Computed values

## Sc4GaSnN2 (#187)
r2SCAN results
mean Bader basin volume (Sc): 10.7 Å³
mean Bader basin volume (Ga): 27.7 Å³
mean Bader basin volume (Sn): 30.4 Å³
mean Bader basin volume (N): 14.9 Å³

## CsK2NbO4 (I-42m)
r2SCAN results
mean Bader basin volume (Cs): 36.6 Å³
mean Bader basin volume (K): 20.8 Å³
mean Bader basin volume (Nb): 12.2 Å³
mean Bader basin volume (O): 20.4 Å³

## BaMg2Ag4Al (#166)
r2SCAN results
mean Bader basin volume (Ba): 31.6 Å³
mean Bader basin volume (Mg): 8.2 Å³
mean Bader basin volume (Ag): 30.6 Å³
mean Bader basin volume (Al): 12.5 Å³

## Ca2NiPt3Sb4 (#115)
r2SCAN results
mean Bader basin volume (Ca): 14.9 Å³
mean Bader basin volume (Ni): 16.5 Å³
mean Bader basin volume (Pt): 26.5 Å³
mean Bader basin volume (Sb): 23.8 Å³

## Na3FeO3 (#9)
r²SCAN+U results
mean Bader basin volume (Na): 9.1 Å³
mean Bader basin volume (Fe): 10.1 Å³
mean Bader basin volume (O): 19.5 Å³

## Pd2Ag3Au (P-3m1)
r2SCAN results
mean Bader basin volume (Pd): 16.3 Å³
mean Bader basin volume (Ag): 15.7 Å³
mean Bader basin volume (Au): 18.7 Å³

## K2BaThSe4 (P2/m)
r²SCAN+rVV10 results
mean Bader basin volume (K): 22.5 Å³
mean Bader basin volume (Ba): 27.5 Å³
mean Bader basin volume (Th): 22.8 Å³
mean Bader basin volume (Se): 42.7 Å³

## NaZn13-type BaCu13
r2SCAN results
mean Bader basin volume (Ba): 23.6 Å³
mean Bader basin volume (Cu): 13.2 Å³

## Bi3SnO7 (#20)
r2SCAN results
mean Bader basin volume (Bi): 17.4 Å³
mean Bader basin volume (Sn): 10.2 Å³
mean Bader basin volume (O): 14.1 Å³

## Fr4Ca3Cl10 (#139)
r²SCAN+rVV10 results
mean Bader basin volume (Fr): 43.0 Å³
mean Bader basin volume (Ca): 12.7 Å³
mean Bader basin volume (Cl): 34.2 Å³

## Ni2CuIn (I4/mmm)
r2SCAN results
mean Bader basin volume (Ni): 12.4 Å³
mean Bader basin volume (Cu): 12.0 Å³
mean Bader basin volume (In): 14.7 Å³

## Mn3Ta2S8 (Pbam)
r2SCAN results
mean Bader basin volume (Mn): 11.2 Å³
mean Bader basin volume (Ta): 12.4 Å³
mean Bader basin volume (S): 25.4 Å³

## Th2RuPt3Si4 (#115)
r2SCAN results
mean Bader basin volume (Th): 20.7 Å³
mean Bader basin volume (Ru): 18.5 Å³
mean Bader basin volume (Pt): 23.0 Å³
mean Bader basin volume (Si): 11.9 Å³

## AsTeO5 (#15)
r2SCAN results
mean Bader basin volume (As): 7.9 Å³
mean Bader basin volume (Te): 10.8 Å³
mean Bader basin volume (O): 16.2 Å³

## RbAgZrTe3 (P21/m)
r²SCAN+rVV10 results
mean Bader basin volume (Rb): 28.6 Å³
mean Bader basin volume (Ag): 21.4 Å³
mean Bader basin volume (Zr): 15.2 Å³
mean Bader basin volume (Te): 42.4 Å³

## ordered Sr0.5Ca0.5Au2Sn (#166)
r2SCAN results
mean Bader basin volume (Sr): 18.2 Å³
mean Bader basin volume (Ca): 12.2 Å³
mean Bader basin volume (Au): 26.9 Å³
mean Bader basin volume (Sn): 23.4 Å³

## Ta3W2Ir (#123)
r2SCAN results
mean Bader basin volume (Ta): 14.0 Å³
mean Bader basin volume (W): 18.6 Å³
mean Bader basin volume (Ir): 20.5 Å³

## Rb2Pd2NpSe4 (C2/m)
r²SCAN+rVV10 results
mean Bader basin volume (Rb): 27.5 Å³
mean Bader basin volume (Pd): 19.6 Å³
mean Bader basin volume (Np): 20.2 Å³
mean Bader basin volume (Se): 31.5 Å³

## C16H13N3S (#2)
r²SCAN+rVV10 results
mean Bader basin volume (C): 9.9 Å³
mean Bader basin volume (H): 5.9 Å³
mean Bader basin volume (N): 20.1 Å³
mean Bader basin volume (S): 26.2 Å³

## ordered HgTe0.25Se0.25S0.5 (#121)
r²SCAN+rVV10 results
mean Bader basin volume (Hg): 26.8 Å³
mean Bader basin volume (Te): 37.4 Å³
mean Bader basin volume (Se): 30.4 Å³
mean Bader basin volume (S): 26.8 Å³

## La6CoAg2N (P21/c)
r2SCAN results
mean Bader basin volume (La): 27.4 Å³
mean Bader basin volume (Co): 24.8 Å³
mean Bader basin volume (Ag): 36.4 Å³
mean Bader basin volume (N): 16.0 Å³

## NbMnRuGe (F-43m)
r2SCAN results
mean Bader basin volume (Nb): 12.6 Å³
mean Bader basin volume (Mn): 11.8 Å³
mean Bader basin volume (Ru): 16.7 Å³
mean Bader basin volume (Ge): 14.2 Å³

## CsTb2Ag3Te5 (Cmcm)
r²SCAN+rVV10 results
mean Bader basin volume (Cs): 36.7 Å³
mean Bader basin volume (Ag): 22.9 Å³
mean Bader basin volume (Tb): 18.3 Å³
mean Bader basin volume (Te): 39.6 Å³

## SrCmVO4 (Aem2)
r²SCAN+U results
mean Bader basin volume (Sr): 15.8 Å³
mean Bader basin volume (Cm): 17.5 Å³
mean Bader basin volume (V): 7.5 Å³
mean Bader basin volume (O): 13.0 Å³